amorphous ternary oxide containing indium and gallium in a mole ratio of 3 to 1, In atom (bonded to 4 O; to 5 O without the defect; 3.89 Å from the defect) at interstitial H (charge -1; as a hydroxyl; nearest metals In at 2.6 Å, In at 2.6 Å, In at 2.9 Å, In at 3.2 Å and In at 3.5 Å) | DFT (r2SCAN) (remark: not checked against measurements; a learned potential made the glass; metals trap two of the electrons, and in HSE06 such forms are almost never as stable as charge +1; without the cell's charged background, about 0.2 eV higher per unit of positive charge; with the core hole its sign may differ) | initial-state In 1s binding-energy shift (relative to its element's mean in the defect-free film): 0.81 eV | initial-state In 1s binding-energy shift (relative to the same atom without the defect): 0.56 eV
bare Si(100), with buckled dimers (p(2×2)), one impact of a neutral 12 eV H atom, incident along the normal, on a line that passes 1.79 Å from Si at the top and 0.84 Å from Si 1.4 Å below the top, slab at 0 K | r2SCAN molecular dynamics (remark: the error in the total energy is over a tenth of the energy lost; the slab is thin for this impact; one trajectory, not a mean) | kinetic energy of the atoms that stay (at the run's end, after 106 fs): 0.27 eV | gain in potential energy (at the run's end, after 106 fs): 0.26 eV | energy carried off by the damping that stands for the surrounding solid (at the run's end, after 106 fs): 0.23 eV
TS2 for Si–N bond cleavage of Si(OH)2F–NHSiH3 by OH⁻/N(CH3)4⁺ in water, a cluster model of Si₃N₄, 3 further explicit waters, etchant at 1 mol/L, its parts already together, associative path; at this point: H transfer | ωB97M-V/SMD//B3LYP-D4 | Si-N Wiberg bond order (bond to the leaving group): 0.49 | intrinsic atomic orbital charge on the central Si: 1.86 e | intrinsic atomic orbital charge on the leaving N: -1.05 e
bare In0.5Ga0.5As(110), Si atom (in H2ISi; bonded to 2 H and I, and to As of the surface) of reacted SiH2I2 (split into H2ISi (on As) and I (on In)), coverage 0.69 per nm² | r2SCAN ΔSCF on r2SCAN+rVV10 geometries (remark: not checked against measurements; the alloy is an ordered stand-in; other products may be lower) | core-level Si 2p3/2 binding-energy shift (relative to Si bonded to 2 H and 2 I in gaseous SiH2I2): -2.03 eV | initial-state part of the Si 2p3/2 shift (relative to Si bonded to 2 H and 2 I in gaseous SiH2I2): -0.08 eV | final-state (screening) part of the Si 2p3/2 shift (relative to Si bonded to 2 H and 2 I in gaseous SiH2I2): -1.95 eV
W [Im-3m], random substitution of tungsten by niobium, concentration of 25.0 per 100 host sites | DFT-PBEsol | root-mean-square displacement of the atoms from their lattice sites: 0.03 Å | largest principal strain against the perfect crystal at equal volume (in any cell, uncertain by up to 2 points): 0.2 %
YF3 (010) with one YF3 unit added, reaction YCl2* + F* + HCl(g) → YCl3* + HF(g) at the added Y atom (originally bonded to 6 F), surface area of 1.66 nm² per cell | HSE06-D3(BJ)//r2SCAN+rVV10 (remark: not checked against measurements; a state may be metastable) | reaction energy of the ligand's uptake: 0.15 eV
baddeleyite (ZrO2), Mg replacing Zr paired with Y replacing Zr (Mg_Zr–Y_Zr), lowest-energy configuration for each charge state | hybrid DFT (HSE06) (remark: the supercell may bias an open shell's anisotropy; not checked against measurements) | lowest principal value of the elastic dipole (positive if it expands the crystal) (charge 0): 2.7 eV | middle principal value of the elastic dipole (positive if it expands the crystal) (charge 0): 5.4 eV | highest principal value of the elastic dipole (positive if it expands the crystal) (charge 0): 12.8 eV
AuAl2 [Fm-3m], vacancy-mediated Y diffusion, on the Al sublattice, in a pair with one Al vacancy | RPBE on r2SCAN geometries (remark: not checked against measurements; activation energies built on it missed their lab check) | migration barrier (in all three dimensions): 0.97 eV | top of the highest hop in which the guest moves (above the lowest guest-vacancy pair): 0.04 eV
a-InGaZnO (In:Ga:Zn = 1:2:1), O atom (neighbours Ga at 1.85 Å (which has 4 O), Zn at 1.88 Å (4 O), In at 2.09 Å (5 O)), no defects, quench no. 8, restructured to lower energy, spectral broadening 1 eV, energy calibration based on the experimental peak position of ZnO | LAK with a full core hole on r2SCAN geometries (remark: such values missed their lab check; a learned potential made the glass) | onset of the O K-edge absorption (where the cross-section reaches 0.25 Mb): 532.05 eV | centroid of the O K-edge absorption (over 528 to 548 eV): 538.40 eV | peak energy of the O K-edge absorption (1st of 3 peaks): 534.2 eV | peak energy of the O K-edge absorption (2nd of 3 peaks): 536.3 eV | peak energy of the O K-edge absorption (3rd of 3 peaks): 545.3 eV
m-HfO2, C replacing O paired with Sr replacing Hf (C_O–Sr_Hf), charge -1, spin 1/2, on the O site with 3 Hf at a mean 2.08 Å, about C1 symmetry, nucleus: Hf with 7 O at 2.04 to 2.23 Å, 3.11 Å from the atom with the most spin | PBEsol on HSE06 geometries | net spin on the atom (in its Voronoi cell): 0.012 electrons
cubic Y2O3 [Ia-3], Hf on Y's site next to Si on Y's site, charge -1, C1 symmetry, local vibrational mode: the highest of 2 found about its light atoms, mainly a stretch of O-Si | PBEsol at r2SCAN's lattice (remark: its lab check passed, but had no case like this) | harmonic wavenumber: 714 cm-1
α-cristobalite SiO2(101) with 4.9 single silanols per nm², band of the bend of OH bonded to Si (mixed with the Si-O stretch of OH bonded to Si; motion of the slab's own bonds; one mode per cell) at the reacting site before the step O-H* + Ru(EtCp)(dmpd) → O-Ru(dmpd)* + EtCpH (dmpd = 2,4-dimethylpentadienyl), 1.6 nm² cell | DFT-PBEsol (remark: not checked against measurements; rough, from few k-points) | infrared intensity (per cell, summed over both in-plane directions): 110 km/mol
O_i near the interfaces of the ZrO2/SiO2/Si(001) stack, 2.4 Å into the amorphous SiO2 from interface 3, the second interface of SiO2 with ZrO2, bonded to 2 Si at charge 0, bonded to 2 Si at charge -2, Fermi level at the VBM of Si, against O2 molecules | hybrid DFT (HSE06) (remark: one site in one model; the defect moves or rebonds away from this site; not checked against measurements) | formation energy (charge 0): 0.95 eV
Ge(001)-(2×1):Cl, reaction P(SiH3)3(g) + Cl* → P(SiH3)2* + SiH3Cl(g) (exchange with a surface group; the two bonds swap partners) at a surface Ge atom, A = 2.56 nm² per surface cell | r2SCAN+rVV10 (remark: not checked against measurements; includes a rearrangement after desorption) | desorption energy of the gaseous product: -0.16 eV
the gas-phase abstraction Rh(EtCp)(chd) + OH → Rh(cyclo[C(CH2CH2)CHCHCHCH])(chd) + H2O, chd: 1,3-cyclohexadiene | r2SCAN-D4//ωB97X-D3(BJ) (remark: the same calculation in ωB97M-V missed its lab check on transition metals' reaction enthalpies) | reaction enthalpy at 298 K: -78.5 kJ/mol
gaseous Sn(tBu), name: (tert-butyl)tin | G0W0@ωB97X-D3(BJ)//ωB97X-D3(BJ) (remark: not checked against measurements) | binding energy of occupied level 1 (counted from the highest, with levels of like energy grouped): 6.6 eV | binding energy of occupied level 2 (counted from the highest, with levels of like energy grouped): 8.0 eV | binding energy of occupied level 3 (counted from the highest, with levels of like energy grouped): 8.2 eV | binding energy of occupied level 4 (counted from the highest, with levels of like energy grouped): 11.8 eV | binding energy of occupied level 5 (counted from the highest, with levels of like energy grouped): 12.5 eV | binding energy of occupied level 6 (counted from the highest, with levels of like energy grouped): 13.2 eV